Task: estimate the r2SCAN meta-GGA result for a neutral Y-on-Pt antisite (Y_Pt) (site 4 of 4) in CaY3Pt8 [P3m1] (36 atoms per supercell, pure elements as reference).
Answer: formation enthalpy 1.02 eV

Q: What does HSE06 hybrid DFT give for a neutral Se monovacancy (V_Se) (site 3 of 5) in a sheet of Hf3Zr2Se10 (periodic cell with 30 atoms) (remark: doubtful)?
A: The work function Φ is 4.69 eV.

Q: What does PBEsol+DMFT give for Ni replacing Mg (Ni_Mg) in α-magnesium sesquicarbide (x_Ni = 25%)?
A: The largest screened d-shell local moment in the paramagnetic phase is 0.347 μ_B and the maximum instantaneous local moment of a d shell is 1.052 μ_B.

Task: estimate the GGA-PBEsol result for the RuCu2Al6 (0001) surface [P-3m1] (film thickness 10.2 Å).
Answer: work function Φ 4.11 eV

Task: estimate the r2SCAN meta-GGA result for the LiCaSb (001) surface [Pnma] (film thickness 8.2 Å).
Answer: calculated band gap 1.25 eV

Q: What does r2SCAN+D3(BJ) give for Nb4Se7S [P3m1]?
A: The density ρ is 6.119 g/cm^3, the nearest-neighbor distance averaged over all atoms is 2.555 angstrom, the a-axis length is 6.940 angstrom, the cell parameter along the c axis is 6.224 angstrom, the average distance between Se and its 3 nearest neighbours is 2.600 angstrom and the average distance between S and its 3 nearest neighbours is 2.468 angstrom.

Q: What does HSE06+D3(BJ) give for As replacing Se (As_Se) (site 4 of 5) in Mo3VS3Se5 [P3m1] (sublattice concentration 1/15) (remark: doubtful: the cells may be in different spin or electronic states, so their differences needn't come from the stated change)?
A: The spin polarization P close to the Fermi level is 28.22 % and the net spin magnetisation per cell is 2.528 μ_B.

Q: What does PBEsol+U give for V substituting for S in RbCrS2O8 [P-3] (1 in 6)?
A: The net spin magnetisation per cell is 8 μ_B and the maximum site-projected spin moment is 2.739 μ_B.